Calculated properties

* Sc2GeTe (space group R3m), (11-20) surface, 9.9 Å film: MS-B86bl calculated band gap E<sub>g</sub> 0.00 eV
* SrZrPt2 (space group P4/mmm), (110) surface, 9.6 Å film: rMS-RPBEl calculated band gap E<sub>g</sub> 0.00 eV